Computed values

clean W(110) surface, reaction Hf(NEtMe)4 → C12H31HfN4* + H* (by C-H scission; Hf(NEtMe)4 = tetrakis(ethylmethylamido)hafnium) at a full inhibitor layer of butanal (bound by butanal → C4H7O* + ½ H2; 4.0 per nm²), less one molecule per cell,, surface cell area 1.48 nm², p = 10 Pa
functional: transition-state theory on r²SCAN+rVV10
remark: not checked against measurements; a product has no bond to the surface, and might desorb; assumes that the H is carried off; with estimated vibrations
log10 of the net rate per site in s⁻¹, ignoring competing reactions (150 °C): -2.5
log10 of the net rate per site in s⁻¹, ignoring competing reactions (250 °C): -3.4
log10 of the net rate per site in s⁻¹, ignoring competing reactions (350 °C): -4.0

AlH2(a) → AlH(a) + H(a) on the Al-terminated (110) face of Al3Ti
functional: RPBE//rev-vdW-DF2
activation barrier from the adsorbed reactant: 0.40 eV

the reaction NH3* + F* → NH2* + HF* on Si-terminated C49-TiSi2(021) (axes a < c < b)
functional: harmonic transition-state theory on rev-vdW-DF2
remark: this method missed its lab check on barriers
log10 of the forward rate constant in s⁻¹ (200 °C, per site at unit coverages): 4.0
log10 of the forward rate constant in s⁻¹ (300 °C, per site at unit coverages): 5.5
log10 of the forward rate constant in s⁻¹ (400 °C, per site at unit coverages): 6.7
log10 of the backward rate constant in s⁻¹ (300 °C, per site at unit coverages): 7.8

SiN(C(CH3)(NCH3))(CH3) adsorbed on the Si-terminated (111) surface of NiSi2
functional: rev-vdW-DF2
shortest bond from adsorbate N to surface Si: 1.89 Å
shortest bond from adsorbate Si to surface Ni: 2.31 Å
shortest bond from adsorbate Si to surface Si: 2.34 Å
longest C-N bond length within the adsorbate: 1.48 Å
C-C bond length within the adsorbate: 1.51 Å
N-Si bond length within the adsorbate: 1.82 Å